DFT results

Compound & Space group & System & Functional & Total magnetization of the cell [μ_B] & Highest spin magnetic moment among all atomic sites [μ_B] \\
\hline
akimotoite (magnesium metasilicate) & - & Fe$_\text{Si}$, 25% Fe & HLE16 & 4.001 & 3.611 \\
Br$_{6}$InTl$_{2}$Y & No. 146 & Pb$_\text{Tl}$ (site 2 of 2), 1 in 6 & DFT-LDA & 1 & 0.139 \\